First-principles data

Crystal	Symmetry	Functional	Remark	Total magnetic moment per atom [Bohr magnetons per atom]
Pb4MoWCr2O12	I4/mmm	DFT-LDA	not the ground state	0.22
PdCo₂Fe₂	#107	DFT-LDA	-	1.73